Compound	Space group	Case	Method	Remark	Result
tetragonal Fe13Co2Pt	P4/mmm, tetragonal	Ni-on-Fe substitution (NiFe) (site 4 of 4), 7.69% Ni	PBEsol+DMFT	-	max. long-lived d moment (PM state) 2.290 μ_B; largest instantaneous d-shell moment m_inst 2.612 μ_B
tetragonal CoPt4Ni2Cu	P4mm, tetragonal	-	PBEsol+DMFT	-	max. long-lived d moment (PM state) 1.271 μ_B; largest instantaneous d-shell moment m_inst 1.771 μ_B
TmNi4Au	F-43m	-	PBEsol+DMFT	-	max. long-lived d moment (PM state) 0.187 μ_B; largest instantaneous d-shell moment m_inst 1.015 μ_B
triclinic NaLiMnI3Br	P1, triclinic	-	PBEsol+DMFT	-	max. long-lived d moment (PM state) 4.859 μ_B; largest instantaneous d-shell moment m_inst 4.874 μ_B
Fe5Pt6Ni	Cmmm	-	PBEsol+DMFT	-	max. long-lived d moment (PM state) 2.773 μ_B; largest instantaneous d-shell moment m_inst 2.944 μ_B
Co2FeNi	Pmm2	-	PBEsol+DMFT	-	max. long-lived d moment (PM state) 1.760 μ_B; largest instantaneous d-shell moment m_inst 2.364 μ_B
8H-carborundum	-	Fe-on-Si substitution (FeSi) (site 1 of 4), 3.12% Fe	PBEsol+DMFT	-	max. long-lived d moment (PM state) 0.108 μ_B; largest instantaneous d-shell moment m_inst 1.520 μ_B
monoclinic CaMnF6(100) surface	C2/m, monoclinic	7.8 Å film	PBEsol+DMFT	-	max. long-lived d moment (PM state) 2.941 μ_B; largest instantaneous d-shell moment m_inst 3.091 μ_B
Co5Ag3	Cmmm	-	PBEsol+DMFT	-	max. long-lived d moment (PM state) 1.514 μ_B; largest instantaneous d-shell moment m_inst 1.818 μ_B; m*/m_band 5.470
orthorhombic dimagnesium tricarbide	Pnnm, orthorhombic	Mn-on-Mg substitution (MnMg), 1 in 16	PBEsol+DMFT	-	max. long-lived d moment (PM state) 4.599 μ_B; largest instantaneous d-shell moment m_inst 4.646 μ_B
monoclinic Fe3Co2Pt4	C2/m, monoclinic	-	PBEsol+DMFT	-	max. long-lived d moment (PM state) 2.593 μ_B; largest instantaneous d-shell moment m_inst 2.821 μ_B
Co2PtNi3Al6	-	(100)-cut slab, about 12 Å thick ({102} on the underlying tetragonal axes), with Ir for the outermost Co	PBEsol+DMFT	-	max. long-lived d moment (PM state) 0.325 μ_B; largest instantaneous d-shell moment m_inst 1.353 μ_B; m*/m_band 1.297
tetragonal iron disilicide	P4/mmm, tetragonal	-	PBEsol+DMFT	-	max. long-lived d moment (PM state) 0.186 μ_B; largest instantaneous d-shell moment m_inst 1.572 μ_B
TaMoS2Se2	P3m1	P substituting for Se (site 1 of 4), 1 in 12	PBEsol+DMFT	-	max. long-lived d moment (PM state) 0.068 μ_B; largest instantaneous d-shell moment m_inst 1.760 μ_B
cubic Ba3Fe2O5Br2	I213, cubic	-	PBEsol+DMFT	not the ground state	max. long-lived d moment (PM state) 4.650 μ_B; largest instantaneous d-shell moment m_inst 4.681 μ_B
orthorhombic CoNi3(100) surface	Imm2, orthorhombic	3.7 Å film	PBEsol+DMFT	-	max. long-lived d moment (PM state) 1.698 μ_B; largest instantaneous d-shell moment m_inst 1.902 μ_B; m*/m_band 4.063
cubic Co4AgSe8(001) surface	F-43m, cubic	5.0 Å film	PBEsol+DMFT	-	max. long-lived d moment (PM state) 0.346 μ_B; largest instantaneous d-shell moment m_inst 1.503 μ_B; m*/m_band 1.427
tetragonal NiZr	I4/mmm, tetragonal	-	PBEsol+DMFT	-	max. long-lived d moment (PM state) 0.086 μ_B; largest instantaneous d-shell moment m_inst 1.048 μ_B; m*/m_band 1.145
orthorhombic V2Ni3(100) surface	Cmcm, orthorhombic	6.3 Å film	PBEsol+DMFT	-	max. long-lived d moment (PM state) 1.005 μ_B; largest instantaneous d-shell moment m_inst 2.141 μ_B; m*/m_band 1.960
cotunnite hafnium dioxide	-	Cu-on-Hf substitution (CuHf), 12.5% Cu	PBEsol+DMFT	-	max. long-lived d moment (PM state) 0.308 μ_B; largest instantaneous d-shell moment m_inst 0.912 μ_B
cubic Cr2Rh	Fd-3m, cubic	Ni-on-Cr substitution (NiCr), 1 in 16	PBEsol+DMFT	-	max. long-lived d moment (PM state) 0.234 μ_B; largest instantaneous d-shell moment m_inst 1.973 μ_B
orthorhombic TaV2Ge6(001) surface	C222, orthorhombic	13.2 Å film	PBEsol+DMFT	-	max. long-lived d moment (PM state) 1.533 μ_B; largest instantaneous d-shell moment m_inst 2.412 μ_B; m*/m_band 1.922
rhombohedral Pd3NiS8	R-3m, rhombohedral	-	PBEsol+DMFT	-	max. long-lived d moment (PM state) 0.047 μ_B; largest instantaneous d-shell moment m_inst 1.106 μ_B
tetragonal FePtPdNi5	P4/mmm, tetragonal	neutral Pt monovacancy (VPt), 32-atom cell	PBEsol+DMFT	-	max. long-lived d moment (PM state) 2.715 μ_B; largest instantaneous d-shell moment m_inst 2.889 μ_B
triclinic ordered Zr0.5Ti0.5Se3	P-1, triclinic	-	PBEsol+DMFT	-	max. long-lived d moment (PM state) 0.009 μ_B; largest instantaneous d-shell moment m_inst 1.506 μ_B
cubic Mg3VO4	Pm-3m, cubic	-	PBEsol+DMFT	-	max. long-lived d moment (PM state) 2.913 μ_B; largest instantaneous d-shell moment m_inst 2.990 μ_B
trigonal Ba3Ru2NiO9	P-3m1, trigonal	-	PBEsol+DMFT	not the ground state	max. long-lived d moment (PM state) 2.287 μ_B; largest instantaneous d-shell moment m_inst 2.622 μ_B
monoclinic nickel(II) pyrovanadate	C2/m, monoclinic	-	PBEsol+DMFT	-	max. long-lived d moment (PM state) 1.850 μ_B; largest instantaneous d-shell moment m_inst 1.896 μ_B
Ti4Co7Ge6	Im-3m	Ni substituting for Ti, 25% Ni	PBEsol+DMFT	-	max. long-lived d moment (PM state) 0.136 μ_B; largest instantaneous d-shell moment m_inst 1.601 μ_B
tetragonal MnAl4(110) surface	I4/m, tetragonal	13.2 Å film	PBEsol+DMFT	-	max. long-lived d moment (PM state) 2.042 μ_B; largest instantaneous d-shell moment m_inst 2.609 μ_B
orthorhombic NbNiAs(001) surface	Pnma, orthorhombic	3.6 Å film	PBEsol+DMFT	-	max. long-lived d moment (PM state) 0.161 μ_B; largest instantaneous d-shell moment m_inst 1.742 μ_B; m*/m_band 1.275
monoclinic lithium chromium diphosphate	P21, monoclinic	neutral O monovacancy (VO) (site 1 of 7), 44-atom cell	PBEsol+DMFT	-	max. long-lived d moment (PM state) 3.033 μ_B; largest instantaneous d-shell moment m_inst 3.165 μ_B